crystal & space group & theory & result \\
\hline
Mg2Au6Sn & C2/m & r²SCAN & σ_abs/V for a small spherical nanoparticle in water at λ = 400–700 nm 16 μm²/μm³; σ_abs/V for a small spherical nanoparticle in water at λ = 700–1350 nm 2.5 μm²/μm³ \\
YMg6Zr & P-6m2 & r²SCAN & yttrium electric field gradient (V_zz) 2.19 ×10²¹ V/m²; EFG asymmetry parameter η at the Y site 0.00; zirconium electric field gradient (V_zz) 3.84 ×10²¹ V/m²; EFG asymmetry parameter η at the Zr site 0.00; absolute value of the nuclear quadrupole coupling constant of zirconium 16.3 MHz; highest nuclear quadrupole resonance frequency of zirconium 4.90 MHz \\
Fe2TiTe3 & P21/m & r2SCAN+rVV10 & shortest Fe–Fe distance 2.46 angstrom; NN Fe–Te separation 2.59 angstrom; NN Ti–Te separation 2.77 angstrom \\
CdHfGeO5 & C2/c & r²SCAN & NN Ge–O separation 1.75 angstrom; NN Hf–O separation 2.04 angstrom; NN Cd–O separation 2.17 angstrom \\
Ca4Y3ScSe8 & R-3m & r²SCAN & mean Bader charge on calcium atoms 1.43 e; mean Bader charge on yttrium atoms 1.77 e; mean Bader charge on scandium atoms 1.61 e; mean Bader charge on selenium atoms -1.58 e \\
Na2BeSiO4 & P21/c & r²SCAN & distance to the convex hull 0.0 meV/atom; atomisation energy per atom 5.43 eV atom⁻¹; ρ 2.85 g/cm3 \\
Ba4MnSb4 & P4_2/nmc & r2SCAN+rVV10 & barium electric field gradient (V_zz) 3.68 ×10²¹ V/m²; EFG asymmetry parameter η at the Ba site 0.07; absolute value of the nuclear quadrupole coupling constant of barium 21.0 MHz; highest nuclear quadrupole resonance frequency of barium 10.5 MHz; manganese electric field gradient (V_zz) 1.56 ×10²¹ V/m²; EFG asymmetry parameter η at the Mn site 0.00 \\
ScRh8 & I4/mmm & r²SCAN & optical dielectric constant (real part, 633 nm) -22; absorptive part ε_2 of the complex permittivity for 633 nm light 27 \\
YSi & Cmcm & r²SCAN & interband part of Im ε(ω) at a photon energy of 3 eV 14; interband part of Im ε(ω) at a photon energy of 5 eV 9.8 \\
RbZnSbTe3 & Cmcm & HSE & theoretical band-gap energy 0.1 eV \\
HfRu3C & Pm-3m & r²SCAN & N(E_F) including spin-orbit coupling 0.26 per eV per atom; cohesion energy calculated with SO coupling 6.78 eV atom⁻¹ \\
C6H15NO8 & P2_1 & r2SCAN+rVV10 & incompressibility 24 GPa \\